According to DFT-r2SCAN, GeSi [Pmma] (at 600 K) has a frequency below which heat is carried in 100 nm grains (50%) of 102 cm-1 and a frequency below which heat is carried in 100 nm grains (90%) of 224 cm-1.
At the r²SCAN+rVV10 level, GeS2 [P4_2/nmc] shows a highest mode slope of 3.7 cm-1/GPa, a highest mode Gruneisen parameter of 0.21, a least Gruneisen parameter of modes from 50 cm-1 of -0.4 and a bulk modulus of 26 GPa. As measured, GeS2 (amorphous) has a bulk modulus of 13.5 GPa.
At the r²SCAN+U level, MnCr2SnO6 [R3] (at 300 K) shows a cubic forces at classical thermal displacements percent of harmonic of 14, a four phonon percent of heat carrying phonons scattering of 3 and a tunnelling percent of conductivity of 1.
According to r²SCAN+U, Cs2TlFeF6 [Fm-3m] has a nearest neighbours (Fe–F) of 1.95 Å, a nearest neighbours (Tl–F) of 2.67 Å and a nearest neighbours (Cs–F) of 3.28 Å.
At the r²SCAN + spin-orbit coupling level, hole-type charge carriers in NbAs2 [C2/m] (remark: The undoped crystal's own electrons and holes change the coefficient by 10 μV/K or more up to 10²⁰ per cm³ at 300 K, up to 10²¹ at 600 K and up to 10²¹ at 900 K, and the second set's often at heavier doping and lower temperature too. Those values, of which some even have their sign reversed, hang on the overlap, and on giving electrons and holes the same relaxation time. r2SCAN can close a real gap. HSE06 gives these bands no gap) shows a highest power factor over relaxation time (300 K) of 7.2 ×10¹⁰ W/(m K² s), a highest power factor over relaxation time (600 K) of 20 ×10¹⁰ W/(m K² s) and a highest power factor over relaxation time (900 K) of 26 ×10¹⁰ W/(m K² s).
According to DFT-r2SCAN, BaHg2O2Cl2 [P4/mbm] (at 300 K) has a lattice thermal conductivity within one 100 nm grain (a) of 0.85 W/(m K), a lattice thermal conductivity within one 100 nm grain (b) of 0.85 W/(m K) and a lattice thermal conductivity within one 100 nm grain (c) of 0.90 W/(m K).
According to DFT-r2SCAN, Rb3BiO3 [P213] has an electron Frohlich coupling of 6.21, a hole Frohlich coupling of 18.4 and a mean longitudinal polar phonon of 31 meV.
According to r²SCAN + spin-orbit coupling, CuGeIrS4 [Imma] (remark: The undoped crystal's own electrons and holes change the coefficient by 10 μV/K or more up to 10¹⁹ per cm³ at 900 K, and the second set's often at heavier doping and lower temperature too. Those values, of which some even have their sign reversed, hang on the gap, and on giving electrons and holes the same relaxation time. r2SCAN usually makes a gap too narrow. HSE06 gives these bands a gap of 1.37 eV) has a undoped Seebeck coefficient with scattering by density of states (600 K) of -595 μV/K and a undoped Seebeck coefficient with scattering by density of states (900 K) of -426 μV/K.